Calculated properties

| formula | space group | theory | result |
|---|---|---|---|
| Ta₃WB₄ | Amm2 | r2SCAN | Ta 5d contribution to N(EF) in states per eV per Ta atom 0.42; W 5d contribution to N(EF) in states per eV per W atom 0.56; B 2p contribution to N(EF) in states per eV per B atom 0.070 |
| Ba₂AgZrS₅ | Cmc2₁ | r2SCAN+rVV10 | Ag 4d contribution to N(EF) in states per eV per Ag atom 0.46; Ba 5d contribution to N(EF) in states per eV per Ba atom 0.050; Zr 4d contribution to N(EF) in states per eV per Zr atom 0.064; S 3p contribution to N(EF) in states per eV per S atom 0.41 |